DFT results

Calculations on Si on Ti's site in a stack of orthorhombic Hf0.5Zr0.5O2 between TiN(111) electrodes with 5.6 more O per nm² (in the electrode's outer plane at interface 1, at a site bonded to 3 N + 3 O, 6.3×10¹³ per cm²) with r2SCAN (remark: one site in one model) yield a distance from the Si atom to its nearest bonded neighbour, N of 1.78 Å and a Bader charge of the Si atom of 3.12 e.